DFT results

NiAl (nickel monoaluminide) (space group Pm-3m), Zr randomly substituted for Al, 24% of Al sites, equivalent to 11.8 per 100 total lattice sites / r2SCAN on PBEsol geometries / rough share of the projected density of states at the Fermi level (on Ni) 79 % / rough share of the projected density of states at the Fermi level (on Al) 5 % / rough share of the projected density of states at the Fermi level (on Zr) 16 %